Relaxed structures from a DFT study of an ordered alloy with Pb on 1 of 16 Ru sites in Ru (P63/mmc); neutral Ru15Pb cell of symmetry P-6m2, in tension along [0001]

They can include metastable forms, forms that only their symmetry keeps from distorting, and reference structures, such as a clean host or a free molecule. Many lattices were held, and may come from another functional.

The crystal with its guest (Ru15Pb), relaxed in r2SCAN with the lattice free:
{"group": "P-6m2", "cell": {"a": 5.471, "c": 8.662}, "sites": [["Pb", "1a", 0, 0, 0], ["Ru", "1b", 0, 0, 0.5], ["Ru", "2i", "2/3", "1/3", 0.2507], ["Ru", "3j", 0.5023, 0.0046, 0], ["Ru", "3k", 0.504, 0.0079, 0.5], ["Ru", "6n", 0.1709, 0.3418, 0.261]]}

The crystal with its guest (Ru15Pb), relaxed in r2SCAN with its tensile strain held at 1% and its other strains free:
{"group": "P-6m2", "cell": {"a": 5.457, "c": 8.749}, "sites": [["Pb", "1a", 0, 0, 0], ["Ru", "1b", 0, 0, 0.5], ["Ru", "2i", "2/3", "1/3", 0.2509], ["Ru", "3j", 0.5022, 0.0044, 0], ["Ru", "3k", 0.5039, 0.0079, 0.5], ["Ru", "6n", 0.1709, 0.3417, 0.2618]]}

The crystal with its guest (Ru15Pb), relaxed in r2SCAN with its tensile strain held at 2.5% and its other strains free:
{"group": "P-6m2", "cell": {"a": 5.438, "c": 8.879}, "sites": [["Pb", "1a", 0, 0, 0], ["Ru", "1b", 0, 0, 0.5], ["Ru", "2i", "2/3", "1/3", 0.2511], ["Ru", "3j", 0.502, 0.0041, 0], ["Ru", "3k", 0.5038, 0.0077, 0.5], ["Ru", "6n", 0.1707, 0.3414, 0.2632]]}

The crystal with its guest (Ru15Pb), relaxed in r2SCAN with its tensile strain held at 5% and its other strains free:
{"group": "P-6m2", "cell": {"a": 5.411, "c": 9.095}, "sites": [["Pb", "1a", 0, 0, 0], ["Ru", "1b", 0, 0, 0.5], ["Ru", "2i", "2/3", "1/3", 0.2513], ["Ru", "3j", 0.5016, 0.0031, 0], ["Ru", "3k", 0.5035, 0.0071, 0.5], ["Ru", "6n", 0.1703, 0.3406, 0.2659]]}

The crystal with its guest (Ru15Pb), relaxed in r2SCAN with its tensile strain held at 7.5% and its other strains free:
{"group": "P-6m2", "cell": {"a": 5.386, "c": 9.312}, "sites": [["Pb", "1a", 0, 0, 0], ["Ru", "1b", 0, 0, 0.5], ["Ru", "2i", "2/3", "1/3", 0.2497], ["Ru", "3j", 0.5011, 0.0022, 0], ["Ru", "3k", 0.5037, 0.0075, 0.5], ["Ru", "6n", 0.1702, 0.3404, 0.2697]]}

The crystal with its guest (Ru15Pb), relaxed in r2SCAN with its tensile strain held at 10% and its other strains free:
{"group": "P-6m2", "cell": {"a": 5.361, "c": 9.528}, "sites": [["Pb", "1a", 0, 0, 0], ["Ru", "1b", 0, 0, 0.5], ["Ru", "2i", "2/3", "1/3", 0.24], ["Ru", "3j", 0.5004, 0.0008, 0], ["Ru", "3k", 0.5045, 0.0091, 0.5], ["Ru", "6n", 0.1698, 0.3396, 0.2749]]}

The crystal with its guest (Ru15Pb), relaxed in r2SCAN with its tensile strain held at 8.75% and its other strains free:
{"group": "P-6m2", "cell": {"a": 5.374, "c": 9.42}, "sites": [["Pb", "1a", 0, 0, 0], ["Ru", "1b", 0, 0, 0.5], ["Ru", "2i", "2/3", "1/3", 0.2453], ["Ru", "3j", 0.5007, 0.0014, 0], ["Ru", "3k", 0.504, 0.008, 0.5], ["Ru", "6n", 0.1699, 0.3398, 0.272]]}

The crystal with its guest (Ru15Pb), relaxed in r2SCAN with its tensile strain held at 15% and its other strains free:
{"group": "P-6m2", "cell": {"a": 5.314, "c": 9.961}, "sites": [["Pb", "1a", 0, 0, 0], ["Ru", "1b", 0, 0, 0.5], ["Ru", "2i", "2/3", "1/3", 0.2251], ["Ru", "3j", 0.0015, 0.5008, 0], ["Ru", "3k", 0.5062, 0.0124, 0.5], ["Ru", "6n", 0.168, 0.336, 0.2841]]}

The crystal with its guest (Ru15Pb), relaxed in r2SCAN with its tensile strain held at 17.5% and its other strains free:
{"group": "P-6m2", "cell": {"a": 5.291, "c": 10.178}, "sites": [["Pb", "1e", "2/3", "1/3", 0], ["Ru", "1f", "2/3", "1/3", 0.5], ["Ru", "2h", "1/3", "2/3", 0.2207], ["Ru", "3j", 0.1657, 0.3315, 0], ["Ru", "3k", 0.1737, 0.3475, 0.5], ["Ru", "6n", 0.3316, 0.1658, 0.2883]]}

The crystal with its guest (Ru15Pb), relaxed in r2SCAN with its tensile strain held at 12.5% and its other strains free:
{"group": "P-6m2", "cell": {"a": 5.337, "c": 9.745}, "sites": [["Pb", "1a", 0, 0, 0], ["Ru", "1b", 0, 0, 0.5], ["Ru", "2i", "2/3", "1/3", 0.2308], ["Ru", "3j", 0.0006, 0.5003, 0], ["Ru", "3k", 0.5053, 0.0106, 0.5], ["Ru", "6n", 0.1687, 0.3374, 0.2796]]}

The crystal with its guest (Ru15Pb), relaxed in PBEsol with the lattice free:
{"group": "P-6m2", "cell": {"a": 5.444, "c": 8.632}, "sites": [["Pb", "1a", 0, 0, 0], ["Ru", "1b", 0, 0, 0.5], ["Ru", "2i", "2/3", "1/3", 0.2507], ["Ru", "3j", 0.5021, 0.0042, 0], ["Ru", "3k", 0.5038, 0.0076, 0.5], ["Ru", "6n", 0.1708, 0.3416, 0.2607]]}

The crystal with its guest (Ru15Pb), relaxed in PBEsol with its tensile strain held at 1% and its other strains free:
{"group": "P-6m2", "cell": {"a": 5.431, "c": 8.718}, "sites": [["Pb", "1a", 0, 0, 0], ["Ru", "1b", 0, 0, 0.5], ["Ru", "2i", "2/3", "1/3", 0.2508], ["Ru", "3j", 0.502, 0.004, 0], ["Ru", "3k", 0.5037, 0.0074, 0.5], ["Ru", "6n", 0.1707, 0.3415, 0.2615]]}

The crystal with its guest (Ru15Pb), relaxed in PBEsol with its tensile strain held at 2.5% and its other strains free:
{"group": "P-6m2", "cell": {"a": 5.412, "c": 8.848}, "sites": [["Pb", "1a", 0, 0, 0], ["Ru", "1b", 0, 0, 0.5], ["Ru", "2i", "2/3", "1/3", 0.2511], ["Ru", "3j", 0.5018, 0.0037, 0], ["Ru", "3k", 0.5036, 0.0072, 0.5], ["Ru", "6n", 0.1705, 0.3411, 0.2628]]}

The crystal with its guest (Ru15Pb), relaxed in PBEsol with its tensile strain held at 5% and its other strains free:
{"group": "P-6m2", "cell": {"a": 5.385, "c": 9.064}, "sites": [["Pb", "1a", 0, 0, 0], ["Ru", "1b", 0, 0, 0.5], ["Ru", "2i", "2/3", "1/3", 0.2513], ["Ru", "3j", 0.5014, 0.0029, 0], ["Ru", "3k", 0.5033, 0.0066, 0.5], ["Ru", "6n", 0.1702, 0.3404, 0.2653]]}

The crystal with its guest (Ru15Pb), relaxed in PBEsol with its tensile strain held at 7.5% and its other strains free:
{"group": "P-6m2", "cell": {"a": 5.361, "c": 9.279}, "sites": [["Pb", "1a", 0, 0, 0], ["Ru", "1b", 0, 0, 0.5], ["Ru", "2i", "2/3", "1/3", 0.2502], ["Ru", "3j", 0.501, 0.0021, 0], ["Ru", "3k", 0.5034, 0.0067, 0.5], ["Ru", "6n", 0.1701, 0.3401, 0.2687]]}

The crystal with its guest (Ru15Pb), relaxed in PBEsol with its tensile strain held at 10% and its other strains free:
{"group": "P-6m2", "cell": {"a": 5.337, "c": 9.495}, "sites": [["Pb", "1e", "2/3", "1/3", 0], ["Ru", "1f", "2/3", "1/3", 0.5], ["Ru", "2h", "1/3", "2/3", 0.2439], ["Ru", "3j", 0.1672, 0.3343, 0], ["Ru", "3k", 0.1703, 0.3407, 0.5], ["Ru", "6n", 0.3273, 0.1637, 0.2732]]}

The crystal with its guest (Ru15Pb), relaxed in PBEsol with its tensile strain held at 15% and its other strains free:
{"group": "P-6m2", "cell": {"a": 5.291, "c": 9.927}, "sites": [["Pb", "1a", 0, 0, 0], ["Ru", "1b", 0, 0, 0.5], ["Ru", "2i", "2/3", "1/3", 0.2271], ["Ru", "3j", 0.0012, 0.5006, 0], ["Ru", "3k", 0.5052, 0.0104, 0.5], ["Ru", "6n", 0.1683, 0.3367, 0.2823]]}

The crystal with its guest (Ru15Pb), relaxed in PBEsol with its tensile strain held at 17.5% and its other strains free:
{"group": "P-6m2", "cell": {"a": 5.267, "c": 10.143}, "sites": [["Pb", "1a", 0, 0, 0], ["Ru", "1b", 0, 0, 0.5], ["Ru", "2i", "2/3", "1/3", 0.2219], ["Ru", "3j", 0.0016, 0.5008, 0], ["Ru", "3k", 0.5061, 0.0122, 0.5], ["Ru", "6n", 0.1676, 0.3352, 0.2864]]}

The crystal with its guest (Ru15Pb), relaxed in PBEsol with its tensile strain held at 12.5% and its other strains free:
{"group": "P-6m2", "cell": {"a": 5.313, "c": 9.711}, "sites": [["Pb", "1a", 0, 0, 0], ["Ru", "1b", 0, 0, 0.5], ["Ru", "2i", "2/3", "1/3", 0.2331], ["Ru", "3j", 0.0003, 0.5001, 0], ["Ru", "3k", 0.5045, 0.0089, 0.5], ["Ru", "6n", 0.1689, 0.3378, 0.2778]]}

The crystal with its guest (Ru15Pb), relaxed in RPBE with the lattice free:
{"group": "P-6m2", "cell": {"a": 5.536, "c": 8.772}, "sites": [["Pb", "1a", 0, 0, 0], ["Ru", "1b", 0, 0, 0.5], ["Ru", "2i", "2/3", "1/3", 0.2507], ["Ru", "3j", 0.5023, 0.0046, 0], ["Ru", "3k", 0.504, 0.0081, 0.5], ["Ru", "6n", 0.1711, 0.3422, 0.2613]]}

The crystal with its guest (Ru15Pb), relaxed in RPBE with its tensile strain held at 1% and its other strains free:
{"group": "P-6m2", "cell": {"a": 5.522, "c": 8.86}, "sites": [["Pb", "1a", 0, 0, 0], ["Ru", "1b", 0, 0, 0.5], ["Ru", "2i", "2/3", "1/3", 0.2509], ["Ru", "3j", 0.5022, 0.0045, 0], ["Ru", "3k", 0.504, 0.008, 0.5], ["Ru", "6n", 0.1711, 0.3421, 0.2621]]}

The crystal with its guest (Ru15Pb), relaxed in RPBE with its tensile strain held at 2.5% and its other strains free:
{"group": "P-6m2", "cell": {"a": 5.503, "c": 8.991}, "sites": [["Pb", "1e", "2/3", "1/3", 0], ["Ru", "1f", "2/3", "1/3", 0.5], ["Ru", "2h", "1/3", "2/3", 0.2511], ["Ru", "3j", 0.1687, 0.3375, 0], ["Ru", "3k", 0.1705, 0.3411, 0.5], ["Ru", "6n", 0.3249, 0.1624, 0.2635]]}

The crystal with its guest (Ru15Pb), relaxed in RPBE with its tensile strain held at 5% and its other strains free:
{"group": "P-6m2", "cell": {"a": 5.477, "c": 9.211}, "sites": [["Pb", "1e", "2/3", "1/3", 0], ["Ru", "1f", "2/3", "1/3", 0.5], ["Ru", "2h", "1/3", "2/3", 0.2514], ["Ru", "3j", 0.1683, 0.3366, 0], ["Ru", "3k", 0.1702, 0.3405, 0.5], ["Ru", "6n", 0.3257, 0.1629, 0.2663]]}

The crystal with its guest (Ru15Pb), relaxed in RPBE with its tensile strain held at 7.5% and its other strains free:
{"group": "P-6m2", "cell": {"a": 5.453, "c": 9.43}, "sites": [["Pb", "1a", 0, 0, 0], ["Ru", "1b", 0, 0, 0.5], ["Ru", "2i", "2/3", "1/3", 0.2502], ["Ru", "3j", 0.5012, 0.0023, 0], ["Ru", "3k", 0.5037, 0.0074, 0.5], ["Ru", "6n", 0.1703, 0.3407, 0.27]]}

The crystal with its guest (Ru15Pb), relaxed in RPBE with its tensile strain held at 10% and its other strains free:
{"group": "P-6m2", "cell": {"a": 5.428, "c": 9.649}, "sites": [["Pb", "1a", 0, 0, 0], ["Ru", "1b", 0, 0, 0.5], ["Ru", "2i", "2/3", "1/3", 0.2409], ["Ru", "3j", 0.5005, 0.001, 0], ["Ru", "3k", 0.5042, 0.0084, 0.5], ["Ru", "6n", 0.1697, 0.3394, 0.2747]]}

The crystal with its guest (Ru15Pb), relaxed in RPBE with its tensile strain held at 8.75% and its other strains free:
{"group": "P-6m2", "cell": {"a": 5.441, "c": 9.54}, "sites": [["Pb", "1a", 0, 0, 0], ["Ru", "1b", 0, 0, 0.5], ["Ru", "2i", "2/3", "1/3", 0.2466], ["Ru", "3j", 0.5008, 0.0017, 0], ["Ru", "3k", 0.5039, 0.0077, 0.5], ["Ru", "6n", 0.17, 0.3401, 0.2722]]}

The crystal with its guest (Ru15Pb), relaxed in RPBE with its tensile strain held at 15% and its other strains free:
{"group": "P-6m2", "cell": {"a": 5.381, "c": 10.088}, "sites": [["Pb", "1e", "2/3", "1/3", 0], ["Ru", "1f", "2/3", "1/3", 0.5], ["Ru", "2h", "1/3", "2/3", 0.2265], ["Ru", "3j", 0.1662, 0.3324, 0], ["Ru", "3k", 0.1725, 0.345, 0.5], ["Ru", "6n", 0.3303, 0.1652, 0.2839]]}

The crystal with its guest (Ru15Pb), relaxed in RPBE with its tensile strain held at 17.5% and its other strains free:
{"group": "P-6m2", "cell": {"a": 5.359, "c": 10.307}, "sites": [["Pb", "1a", 0, 0, 0], ["Ru", "1b", 0, 0, 0.5], ["Ru", "2i", "2/3", "1/3", 0.2209], ["Ru", "3j", 0.0015, 0.5007, 0], ["Ru", "3k", 0.5068, 0.0137, 0.5], ["Ru", "6n", 0.1673, 0.3346, 0.2882]]}

The crystal with its guest (Ru15Pb), relaxed in RPBE with its tensile strain held at 12.5% and its other strains free:
{"group": "P-6m2", "cell": {"a": 5.404, "c": 9.869}, "sites": [["Pb", "1e", "2/3", "1/3", 0], ["Ru", "1f", "2/3", "1/3", 0.5], ["Ru", "2h", "1/3", "2/3", 0.2319], ["Ru", "3j", 0.1665, 0.3331, 0], ["Ru", "3k", 0.1717, 0.3435, 0.5], ["Ru", "6n", 0.3291, 0.1645, 0.2796]]}
